{"formula": "AuAl8", "sg": "I4/mmm", "case": "(1 0 0)-oriented surface, 8.5 Å thick layer", "xc": "DFT-PBEsol", "E_surf [J m-2]": 1.17}